Computed values

formula & space group & case & functional & remark & dipolar ¹⁰⁵Pd hyperfine coupling constant T (A∥ = A_iso + 2T) [MHz] \\
\hline
rutile GeO2 & P4_2/mnm & substitutional Pd impurity at the Ge site, charge -1, spin 1/2, about C2h symmetry, nucleus: Pd with 6 O at 1.97 to 2.08 Å, part of the defect and with the most spin & DD-PBE0 on HSE06 geometries & transition-metal guests' couplings missed their lab check; the orbital term is left out, and may be large & -41.8 \\
monoclinic Ga2O3 & - & substitutional Pd impurity at the Ga site, charge 0, spin 1/2, on the Ga site with 6 O at a mean 2.00 Å, about C1 symmetry, nucleus: Pd with 6 O at 2.00 to 2.23 Å, part of the defect and with the most spin & DD-PBE0 on HSE06 geometries & transition-metal guests' couplings missed their lab check; the orbital term is left out, and may be large & -38.4 \\